DFT results

Compound; System; Functional; Remark; Transition level above valence band of amorphous In2O3 (+2/+1) [eV]
missing O atom with S added, near the boundary of amorphous HfO2 on amorphous In2O3; 2.0 Å into the amorphous HfO2 from interface 1; TASK; "one site in one model; one charge is only metastable; includes a wider rearrangement of the stack; the same calculation in HSE06 missed its lab check"; 2.61